Calculated properties

With rev-vdW-DF2, we obtain for VReSe3Te (Pm) (-3% biaxial strain in the (001) plane) a mean density of states in a window of roughly ±0.2 eV centred on E_F of 0.408 states/eV per atom, a strain energy of 20.55 meV atom⁻¹ and a mean biaxial stress (tension positive) of -5.286 GPa.